Calculated properties

Compound & Space group & Case & experimental value & Functional & Remark & Result \\
\hline
Y₂SiTe & R3̄m, rhombohedral & - & - & HSE06 hybrid DFT & - & formation energy -1.28 eV per atom \\
LaY₂Ir & Pnma, orthorhombic & - & - & r2SCAN meta-GGA & - & elongation of the equilibrium shape 1.13; flatness of the equilibrium shape 1.08; share of the equilibrium shape on its main form of face 19 %; mean surface energy of the equilibrium shape 0.99 J/m²; formation energy of a 5 nm particle -0.353 eV per atom; sphericity of the equilibrium shape 0.97 \\
hexagonal WC & - & (202̄1) slab & WC (P-6m2): mean surface energy = 2.8 J/m² & DFT (PBEsol) & - & surface energy 4.07 J/m² \\
Zr₅BN₄ & Cmcm, orthorhombic & - & - & r2SCAN meta-GGA & - & volume 12.4 Å³ per atom \\
Fe₂(C₂H₁₀N₂)(SO₄)₂F₂·2H₂O & P1̄, triclinic & - & - & r2SCAN+rVV10 & - & elongation of the equilibrium shape 1.28; flatness of the equilibrium shape 1.16; share of the equilibrium shape on its main form of face 30 %; mean surface energy of the equilibrium shape 0.46 J/m²; formation energy of a 5 nm particle -1.033 eV per atom; sphericity of the equilibrium shape 0.87 \\
Nd₃TaO₄Cl₆ & P6₃/m, hexagonal & (101̄0) slab & - & r2SCAN+rVV10 & 4f levels left out & semilocal electron affinity 4.56 eV; semilocal ionisation energy 8.73 eV \\
VMoC & P3m1 & - & - & r2SCAN meta-GGA & - & shear modulus 153 GPa; Young's modulus 383 GPa \\
Zr₅AuSb₃ & P6₃/mcm, hexagonal & - & - & r2SCAN meta-GGA & - & formation energy -0.83 eV per atom \\
ZrTaCo₄ & F4̄3m, cubic & - & - & r2SCAN meta-GGA & - & density 10.52 g/cm³; energy above competing phases 96 meV/atom; cohesive energy 5.54 eV/atom; states at Fermi level 0.82 per eV per atom \\
Co₉Si₄B₂ & I4̄2m, tetragonal & interstitial B & - & r2SCAN meta-GGA & with the framework broken & binding energy of one added B atom -0.36 eV \\
Heusler ScPd2Al & Fm-3m & - & - & r2SCAN meta-GGA & - & formation energy -0.96 eV per atom \\
Sr24Ge7SiO40 & Imm2 & - & - & r2SCANh & - & formation energy -2.83 eV per atom \\
Au₂CdBi & P6̄m2, hexagonal & - & - & r2SCAN meta-GGA & - & bulk modulus 86 GPa \\
Ca₃V₂O₈ & C2/m, monoclinic & - & Ca3V2O8 (R3c): optical gap = 3.5 eV (fundamental absorption boundary, optical absorption) & HSE06 hybrid DFT & - & calculated least direct gap 5.25 eV \\
Ag₂MgGeO₄ & I4̄, tetragonal & neutral missing O atom, O-rich & - & HSE06 hybrid DFT & - & formation energy 3.19 eV \\
YZrSb & I4/mmm, tetragonal & - & - & r2SCAN+rVV10 & - & shear modulus 46 GPa; Young's modulus 116 GPa \\
In3Te2 & R-3m & - & - & r2SCAN meta-GGA & - & shear modulus 19 GPa; Young's modulus 47 GPa \\
Mg₈Cd₈Te₃Se₁₂S & C2, monoclinic & (101̄) slab & - & r2SCAN meta-GGA & - & surface energy 0.66 J/m² \\
A15 Mo₃Os & - & - & - & r2SCAN+rVV10 & - & formation energy 0.01 eV per atom \\
AgBiS₂ & R3̄m, rhombohedral & (101̄4) slab & - & r2SCAN+rVV10 & - & semilocal electron affinity 3.78 eV; semilocal ionisation energy 4.48 eV \\
SiAsS & Pnna, orthorhombic & (001) slab & - & r2SCAN+rVV10 & - & ionization potential 6.17 eV \\
BaCaSi & Pnma, orthorhombic & - & - & r2SCAN meta-GGA & - & energy of the cheapest swap of two unlike atoms 0.58 eV \\
AgCd7Sn8Sb8As8 & P1 & - & - & r2SCAN+rVV10 & - & bulk modulus 51 GPa \\
dolomite-type BaTi(BO₃)₂ & - & - & - & HSE06 with spin-orbit coupling where it matters, over all directions & - & mean electron effective mass 2.50 electron masses \\
K₂UTeO₇ & P2₁/c, monoclinic & - & - & G0W0 from r2SCAN & - & calculated excess of the least direct gap over the band gap by G0W0, before the exciton 0.08 eV \\
CaYAlO₄ & Cmcm, orthorhombic & (100) slab & - & r2SCAN meta-GGA & - & surface energy 1.44 J/m² \\
Sr₅Bi₂Te₂S₆ & P3̄m1, trigonal & - & - & r2SCAN+rVV10 & - & exfoliation energy 18.0 meV/Å²; depth of a free layer's highest filled level below the vacuum's 5.906 eV; net moment of a free layer 0 μB per nm²; calculated excess of a free layer's least direct gap over its band gap 0.24 eV; calculated excess of a free layer's band gap over the crystal's 0.50 eV \\
zircon-type HoVO₄ & - & - & - & r2SCAN+rVV10 & - & density 5.96 g/cm³; energy above competing phases -188 meV/atom \\
Bi₂Sn₃Te₆ & R3̄m, rhombohedral & (0001) slab & - & r2SCAN+rVV10 & - & surface energy 0.15 J/m² \\
Na₂SrMnV₂O₈ & P2₁/c, monoclinic & (101̄) slab & - & r2SCAN+U & - & surface energy 0.77 J/m² \\
hexagonal perovskite Ba₅Ta₄O₁₅ & - & - & band gap = 3.9 eV (layered perovskite type, powder) & DFT-LDA & - & calculated band gap 3.05 eV \\
ScCo₃Al₂ & P3̄m1, trigonal & - & - & r2SCAN meta-GGA & - & mean energy of a set of vacancies 1.17 eV \\